DFT results

We ran rev-vdW-DF2 on RuOCp adsorbed on Ru(10-11) and found that its shortest bond from adsorbate Ru to surface Ru is 2.61 angstrom, its shortest O-Ru distance (adsorbate O, surface Ru) is 2.04 angstrom, its maximum Ru–C bond distance in the adsorbate is 2.27 angstrom, its length of the longest C-C bond within the adsorbed species is 1.44 angstrom and its Ru–O bond length in the adsorbate is 2.06 angstrom.